DFT results

GGA-PBEsol predicts that Sc5Bi4Te (I4/m) has a G of 35 GPa and a Young's modulus of elasticity of 90 GPa. r²SCAN predicts that orthorhombic Co$_6$Fe$_5$Ge (#71) has a G of 113 GPa and a Young's modulus of elasticity of 285 GPa. r2SCAN+rVV10 gives PrIrI (P-3m1) a G of 17 GPa and a Young's modulus of elasticity of 45 GPa. r²SCAN predicts that hexagonal Ni$_3$W$_2$Si (#194) has a G of 160 GPa and a Young's modulus of elasticity of 405 GPa. r²SCAN predicts that Fe48CuSn15 (Fmm2) has a G of 51 GPa and a Young's modulus of elasticity of 133 GPa. r2SCAN+rVV10 predicts that cubic Ru$_2$TaSc (#225) has a G of 115 GPa and a Young's modulus of elasticity of 294 GPa. r²SCAN gives tetragonal In$_2$MgTe$_4$ (#82) a G of 14 GPa and a Young's modulus of elasticity of 35 GPa. r2SCAN+rVV10 predicts that orthorhombic Nb$_2$CaO$_4$ (#57) has a G of 90 GPa and a Young's modulus of elasticity of 230 GPa. r²SCAN predicts that tetragonal Zr$_8$Hf$_7$CuO$_{32}$ (#121) has a G of 24 GPa and a Young's modulus of elasticity of 69 GPa. r2SCAN+rVV10 predicts that Ho3SnSe2 (Immm) has a G of 47 GPa and a Young's modulus of elasticity of 118 GPa. r²SCAN predicts that BaAg3Ga2 (Cmcm) has a G of 21 GPa and a Young's modulus of elasticity of 57 GPa. r²SCAN predicts that tetragonal Sc$_2$Cu$_2$Sr$_3$O$_5$S$_2$ (#139) has a G of 51 GPa and a Young's modulus of elasticity of 131 GPa. r²SCAN gives monoclinic Cu$_3$KSb$_2$ (#12) a G of 19 GPa and a Young's modulus of elasticity of 48 GPa. r²SCAN gives Dy2CuGe2O8 (Cm) a G of 34 GPa and a Young's modulus of elasticity of 93 GPa. r²SCAN predicts that rhombohedral SnGa$_3$Co$_4$ (#166) has a G of 74 GPa and a Young's modulus of elasticity of 193 GPa. r2SCAN+rVV10 predicts that 1T-TiS$_2$ (#164) has a G of 31 GPa and a Young's modulus of elasticity of 74 GPa.